DFT results

formula & symmetry & case & theory & remark & result & observed \\
\hline
LaBrI2 & Cmcm & -3% biaxial strain in the (010) plane & r2SCAN+D3(BJ) & without LO-TO splitting & highest phonon wavenumber at q = 0 (without LO–TO splitting) 172 1/cm & - \\
hexagonal Ta2WVP4 & P-6m2, #187 & - & DFT (PBEsol) & - & single-crystal elastic constant C33 441.1 GPa; single-crystal elastic constant C44 209.4 GPa; VRH Poisson's ratio 0.238; aggregate compressional wave velocity VP 6.246 km s⁻¹; vt (polycrystal) 3.664 km s⁻¹; elastic Debye temperature θD 495.5 K & - \\
trigonal ordered AlP0.5As0.5 & P3m1, #156 & - & GFN1-xTB (tight binding) & - & V/N 21.4 Å³ per atom & - \\
Sr3In4O9 & R3 & on the lattice of Sr3Lu4O9 & DFT (PBEsol) & - & calculated E_gap 1.59 eV & - \\
orthorhombic AuSnSb2 & Cmmm, #65 & at p = 1 GPa & PET-OMat-S (machine-learned potential) & without LO-TO splitting & highest phonon wavenumber at q = 0 (without LO–TO splitting) 135 1/cm & - \\
orthorhombic tin selenide (SnSe) & Cmc2_1, #36 & - & PET-OMAD-S (machine-learned potential) & doubtful: it includes the strain energy of another functional's geometry & ΔEf -0.43 eV per atom & SnSe (Pnma): formation enthalpy -21.7 kcal/mol (298 K, hot-zone calorimetry) \\
monoclinic strontium orthogermanate (Sr2GeO4) & P2_1/m, #11 & at p = 4 GPa & HSE06 hybrid DFT & - & calculated E_gap 5.66 eV & - \\
monoclinic ordered Cd0.25Zn0.75Se0.5Te0.5 & Pm, #6 & -3.6% (010) biaxial strain & Stillinger-Weber (force field) & without LO-TO splitting & highest phonon wavenumber at q = 0 (without LO–TO splitting) 315 1/cm & - \\